Calculated properties

Compound	Space group	System	Method	Remark	Result
NH2/NH-terminated β-Si3N4(0001) (6.0 NH2 nm⁻², 6.0 NH nm⁻²)	-	band of the N-H stretch of hydrogen-bonded NH bonded to two Si (one mode per cell) at the reacting site after the step N-H* + Si(nPr)(OMe)3 → N-Si(nPr)(OMe)2* + MeOH, 1.5 nm² cell	DFT (PBEsol)	such values missed their lab check in r2SCAN+rVV10; the product may have lower forms	harmonic frequency 3075 cm⁻¹
hafnium zirconate (HfZrO4)	Pc	scandium–tantalum complex (Sc_Hf–Ta_Hf), polar orthorhombic phase, Hf and Zr in alternate (001) planes, charge -1, spin 1/2, about C1 symmetry, nucleus: Zr with 7 O at 2.04 to 2.26 Å, 3.44 Å from the atom with the most spin	HSE06 hybrid DFT	not checked against measurements; the sign means little, as η is near 1	CQ(⁹¹Zr) -17.6 MHz; EFG asymmetry (Vxx − Vyy)/Vzz 0.90
amorphous Ga-Zn oxide (Ga:Zn = 1:1)	-	O atom (neighbours Ga at 1.84 Å (which has 4 O), Zn at 1.98 Å (4 O), Zn at 2.01 Å (3 O); 2.67 Å from the defect) at an O vacancy holding two H (charge 0; as two H on metals; the missing O was bonded to 1 Ga and 2 Zn; nearest metals Ga at 1.8 Å, Zn at 2.0 Å, Zn at 2.1 Å, Zn at 2.8 Å and Zn at 3.7 Å)	r2SCAN ΔSCF	not checked against measurements; a learned potential made the glass	ΔEB(O 1s) with respect to the pristine-film O average -0.19 eV
antipolar orthorhombic (Pbca) Hf0.5Zr0.5O2 with Y on 12.5% of the cation sites and Mo on 6.25% of the cation sites	-	stress-free, one quasi-random Hf13Zr13Y4Mo2O64 cell	r2SCAN meta-GGA	not checked against measurements	pseudocubic lattice parameter, shortest axis 5.063 Å; bpc (apc ≤ bpc ≤ cpc) 5.109 Å; longest edge of the pseudocubic cell 5.272 Å